At the DFT (PBEsol) level, TaCo₃ in Pm-3m (in the TaIr₃ lattice) shows a total magnetic moment per atom of 0.5 Bohr magnetons per atom.

At the revPBE level, Ni₂Si in I4/mmm (in the Pt₂Si lattice) shows a total magnetic moment per atom of 0.0 Bohr magnetons per atom.

According to HSE06 hybrid DFT, LuNiSb in F-43m (in the ScNiSb lattice) has a total magnetic moment per atom of 0.0 Bohr magnetons per atom.

At the DFT (PBE) level, CoAl in P4/mmm (in the TaAl lattice) shows a total magnetic moment per atom of 0.6 Bohr magnetons per atom.

According to DFT (PBE), VTaO₄ in I-4m2 has a total magnetic moment per atom of 0.3 Bohr magnetons per atom.

At the r2SCAN meta-GGA level, V3HfCN3 in P4mm (on the lattice of Ti3HfCN3) (remark: doubtful) shows a total magnetic moment per atom of 0.3 Bohr magnetons per atom.

According to r2SCAN meta-GGA, FeSe₂ in Pnnm (in the FeTe₂ lattice) has a total magnetic moment per atom of 0.8 Bohr magnetons per atom.

At the DFT-LDA level, TaVCN in P3m1 (in the TaNbCN lattice) shows a total magnetic moment per atom of 0.0 Bohr magnetons per atom.

According to DFT (PBEsol), NiAs in P6₃/mmc (in the NiSb lattice) has a total magnetic moment per atom of 0.0 Bohr magnetons per atom.